Calculated properties

When a substitutional Rh impurity (Rh<sub>Ge</sub>) in diamond-cubic Ge (at the measured lattice, charge -1, atom: Ge with 1 Rh at 2.36 Å and 3 Ge at 2.40 to 2.47 Å, 2.4 Å from the defect) is calculated with PBEsol ΔSCF on r2SCAN geometries (remark: such values missed their lab check; one k-point can split like atoms by about 0.3 eV), the Ge 2p core-level shift relative to the perfect crystal is -0.78 eV.